r2SCAN predicts that ErCo3Si2 in Imma has a permittivity at 633 nm (ε1) of -0.53 and a permittivity at 633 nm (ε2) of 18. r2SCAN gives Ca<sub>2</sub>Ir<sub>5</sub>InSi<sub>2</sub> in No. 127 a permittivity at 633 nm (ε1) of -1.9 and a permittivity at 633 nm (ε2) of 18. r2SCAN predicts that La<sub>2</sub>Pt<sub>4</sub>Ga<sub>3</sub>Bi in No. 115 has a permittivity at 633 nm (ε1) of -7.9 and a permittivity at 633 nm (ε2) of 14. r2SCAN predicts that NdMg<sub>5</sub>Ni in No. 63 has a permittivity at 633 nm (ε1) of -12 and a permittivity at 633 nm (ε2) of 22. r2SCAN gives CaLaNi6Pd2B2 in P6/mmm a permittivity at 633 nm (ε1) of 1.8 and a permittivity at 633 nm (ε2) of 21. r2SCAN+rVV10 predicts that Ag3Te2 in P4mm has a permittivity at 633 nm (ε1) of 5.7 and a permittivity at 633 nm (ε2) of 3.4. r2SCAN gives ZrAl<sub>7</sub> in No. 225 a permittivity at 633 nm (ε1) of -24 and a permittivity at 633 nm (ε2) of 20. r2SCAN gives HfRh<sub>2</sub>Al<sub>5</sub> in No. 139 a permittivity at 633 nm (ε1) of 4.8 and a permittivity at 633 nm (ε2) of 22.